Simulation summary

FeCo₃ (Pmm2, No. 25), (001) biaxial strain, ε = +0.5% by TPSS => N(E) within ~0.2 eV of E_F 1.070 states/eV per atom, Fermi-surface average of v_F 2.327 10⁵ m/s, near-E_F spin polarization -67.67 %, largest atomic spin magnetic moment 2.443 μ_B
PtSi (Pnma, No. 62), fixed NiSi cell by DFT-LDA => N(E) within ~0.2 eV of E_F 0.185 states/eV per atom
LaMgGe (I4₁md, No. 109) by DFT (PBE) => N(E) within ~0.2 eV of E_F 0.784 states/eV per atom
AgSe (F-43m) by DFT-LDA => N(E) within ~0.2 eV of E_F 0.806 states/eV per atom, Fermi-surface average of v_F 5.507 10⁵ m/s
CrNbO4 (Cmmm), +0.75% uniaxial strain along [010] by revPBE => N(E) within ~0.2 eV of E_F 0.154 states/eV per atom, near-E_F spin polarization 94.80 %, largest atomic spin magnetic moment 2.782 μ_B
Ni by DFT (PBE) => N(E) within ~0.2 eV of E_F 1.694 states/eV per atom, Fermi-surface average of v_F 2.796 10⁵ m/s, near-E_F spin polarization -79.90 %, shear modulus (VRH average) 94.54 GPa, E_Hill 244.4 GPa, single-crystal elastic constant C11 274.9 GPa; vs experiment: shear modulus = 80 GPa, Young's modulus = 205 GPa (fcc, 288 K), C11 = 250 GPa (rounded values)
La₂FeSnO₆ (Fm3̄m, No. 225), under 10 GPa pressure by PBEsol+U => N(E) within ~0.2 eV of E_F 0.585 states/eV per atom, near-E_F spin polarization -88.27 %, largest atomic spin magnetic moment 3.958 μ_B
FeB-type HfSi by DFT (PBEsol) => N(E) within ~0.2 eV of E_F 0.217 states/eV per atom
Ni₃Pd (Fm3̄m, No. 225) by DFT (PBEsol) => N(E) within ~0.2 eV of E_F 1.648 states/eV per atom, Fermi-surface average of v_F 2.157 10⁵ m/s, near-E_F spin polarization -69.35 %, largest atomic spin magnetic moment 0.676 μ_B
NbMoS₃Se (P3m1, No. 156) by DFT-LDA => N(E) within ~0.2 eV of E_F 0.461 states/eV per atom
FePtPd (Imm2) by PBE+rVV10L => N(E) within ~0.2 eV of E_F 0.717 states/eV per atom, Fermi-surface average of v_F 4.107 10⁵ m/s, near-E_F spin polarization -37.39 %, largest atomic spin magnetic moment 3.098 μ_B
Re₂S₃Se (P3m1, No. 156), fixed W₂S₃Se cell by DFT (PBE) => N(E) within ~0.2 eV of E_F 0.806 states/eV per atom, near-E_F spin polarization 7.77 %, largest atomic spin magnetic moment 0.151 μ_B
La₂AuZn (P4/mmm, No. 123), (001) biaxial strain, ε = +2.4% by DFT (PBEsol) => N(E) within ~0.2 eV of E_F 0.984 states/eV per atom
FeCoB2 (Amm2) by DFT (PBEsol) => N(E) within ~0.2 eV of E_F 0.641 states/eV per atom, Fermi-surface average of v_F 2.033 10⁵ m/s, near-E_F spin polarization -28.91 %, largest atomic spin magnetic moment 0.851 μ_B
TaWSSe₃ (P3m1, No. 156), (0001) biaxial strain, ε = +2.25% by PBE+D3(BJ) => N(E) within ~0.2 eV of E_F 0.435 states/eV per atom, strain energy per atom 13.60 meV per atom, average of the two in-plane principal stresses (tension taken as positive) 4.898 GPa
SrGaAl₂Si (P3̄m1, No. 164), +1% axial strain in the [11̄00] direction by DFT (PBE) => N(E) within ~0.2 eV of E_F 0.313 states/eV per atom, strain energy per atom 0.449 meV per atom, uniaxial stress (+ tensile, − compressive) 0.605 GPa
Ta3Nb3Zn4 (Amm2) by DFT (PBE) => N(E) within ~0.2 eV of E_F 0.913 states/eV per atom
SiSn (I4̄m2, No. 119) by DFT (PBE) => N(E) within ~0.2 eV of E_F 0.420 states/eV per atom, Fermi-surface average of v_F 12.02 10⁵ m/s
VS2, sheet, -1.2% biaxial strain in its plane by DFT-LDA (remark: doubtful) => N(E) within ~0.2 eV of E_F 0.767 states/eV per atom, largest atomic spin magnetic moment 0.000 μ_B
NaSb (P4/mmm), +2% biaxial strain in the (001) plane by WC => N(E) within ~0.2 eV of E_F 0.342 states/eV per atom, Fermi-surface average of v_F 11.32 10⁵ m/s
SnSi₄C₃Ge₂ (I4̄m2, No. 119) by GFN1-xTB (tight binding) => N(E) within ~0.2 eV of E_F 0.100 states/eV per atom
BiFeO₃ (R3c, No. 161), (0001) biaxial strain, ε = +1% by revTPSS (remark: not the ground state) => N(E) within ~0.2 eV of E_F 0.552 states/eV per atom, near-E_F spin polarization -51.21 %, largest atomic spin magnetic moment 2.981 μ_B; vs experiment: unstrained BiFeO3 (R3c): ordered moment = 3.75 μB (for Fe)
Al₃NPSb (P3m1, No. 156) by TPSS => N(E) within ~0.2 eV of E_F 0.246 states/eV per atom
fluorite-type LaH₂ by DFT (PBEsol) => N(E) within ~0.2 eV of E_F 0.319 states/eV per atom, Fermi-surface average of v_F 5.061 10⁵ m/s
VPtSSe₃ (P3m1, No. 156) by DFT (PBE) => N(E) within ~0.2 eV of E_F 0.463 states/eV per atom, near-E_F spin polarization 75.54 %, largest atomic spin magnetic moment 1.744 μ_B
TiSSe (P3m1, No. 156) by r2SCAN meta-GGA => N(E) within ~0.2 eV of E_F 0.177 states/eV per atom, Fermi-surface average of v_F 3.554 10⁵ m/s
Mn₃TeO₆ (R3, No. 146) by DFT (PBE) (remark: doubtful) => N(E) within ~0.2 eV of E_F 0.075 states/eV per atom, near-E_F spin polarization -53.51 %
PbCdSe₂ (P4/mmm, No. 123), under 1.5 GPa pressure by r2SCAN meta-GGA => N(E) within ~0.2 eV of E_F 0.125 states/eV per atom
Ti₂SiGe (P2/m, No. 10), -3.6% axial strain in the [100] direction by DFT (PBE) => N(E) within ~0.2 eV of E_F 0.556 states/eV per atom, strain energy per atom 9.094 meV per atom, uniaxial stress (+ tensile, − compressive) -5.736 GPa
CuSnO₂, sheet, -0.8% in-plane uniaxial strain perpendicular to the shortest lattice vector by DFT (PBEsol) (remark: doubtful) => N(E) within ~0.2 eV of E_F 0.246 states/eV per atom
B2 AlNi (Pm3̄m, No. 221) by optB88-vdW => N(E) within ~0.2 eV of E_F 0.414 states/eV per atom, Fermi-surface average of v_F 7.444 10⁵ m/s
TiPdGe (P-62m) by DFT (PBEsol) => N(E) within ~0.2 eV of E_F 0.508 states/eV per atom